Calculated properties

| formula | system | theory | remark | d<sub>min</sub>(Cd–X), X = any neighbouring atom [Å] |
|---|---|---|---|---|
| an extra Cd atom in porous organosilicate glass (SiCOH) with two methyl groups to three Si | charge 0, mean over cells' lowest sites | r2SCAN meta-GGA | this method missed its lab check; the glass is a bond-switching model | 3.31 |